Simulation summary

We ran r2SCAN meta-GGA on Mn6CoNi (space group P4/mmm) and found that its number of 3d electrons per manganese atom in filled states is 5.7, its barycentre of the filled part of the Mn 3d band referenced to the Fermi energy is -3.35 eV, its number of 3d electrons per cobalt atom in filled states is 7.9, its barycentre of the filled part of the Co 3d band referenced to the Fermi energy is -2.23 eV, its number of 3d electrons per nickel atom in filled states is 8.9 and its barycentre of the filled part of the Ni 3d band referenced to the Fermi energy is -2.38 eV.